At the r²SCAN level, In6S7 (P2_1/m) (+0.8% uniaxial strain along [010]) shows a distance from In to its farthest first-shell neighbor of 3.104 Å and an average Poisson strain of -0.235 %.
According to HSE06, In4AlAs5 (Cm) (-0.75% biaxial strain in the (100) plane) has a distance from In to its farthest first-shell neighbor of 2.648 Å and an ε_⊥ (normal to the (100) plane) of 0.536 %.
At the r²SCAN level, Ta4InGa (C2/m) (-1% biaxial strain in the (001) plane) shows a distance from In to its farthest first-shell neighbor of 2.944 Å and an ε_⊥ (normal to the (001) plane) of 1.163 %.
At the r²SCAN level, In2Te (Cmcm) shows a distance from In to its farthest first-shell neighbor of 3.208 Å.
At the r²SCAN level, IrIn2 (Fddd) (-2.25% uniaxial strain along [100]) (remark: doubtful: the result may have an error that comes from the set-up or the analysis) shows a distance from In to its farthest first-shell neighbor of 3.160 Å.
At the r²SCAN level, InSb (Cmcm) (+2% biaxial strain in the (100) plane) shows a distance from In to its farthest first-shell neighbor of 4.071 Å and an ε_⊥ (normal to the (100) plane) of -0.856 %.
At the HSE06 level, InAlTe2 (Cm) (-1.5% uniaxial strain along [100]) shows a distance from In to its farthest first-shell neighbor of 4.291 Å and an average Poisson strain of 0.595 %.
At the r²SCAN level, AgAu5In4Sb4 (P-1) (+1.5% biaxial strain in the (100) plane) shows a distance from In to its farthest first-shell neighbor of 2.943 Å and an ε_⊥ (normal to the (100) plane) of -1.564 %.